InGaZnO$_4$ (indium gallium zinc oxide) (space group P2/m, #10), complex formed by gallium-site aluminum and the zinc vacancy, Ga and Zn ordered in rows, charge -1, spin 1/2, about C1 symmetry, nucleus: In with 6 O at 2.10 to 2.26 Å, 4.64 Å from the atom with the most spin / PBEsol on HSE06 geometries (remark: this charge is never the stable one) / ¹¹⁵In nuclear quadrupole coupling constant 207 MHz / net spin within the atom's Voronoi cell 0.000 electrons
B-for-Si substitution at the Σ5 (210)[001] STGB of fluorite NiSi$_2$, one solute atom per 1.30 nm² / DFT (PBEsol) (remark: not checked against measurements; the solute relaxes over 1 Å off that site) / ΔE$_{seg}$ for the lowest-energy segregation site, bulk NiSi$_2$ substitutional reference (negative = attractive) -0.90 eV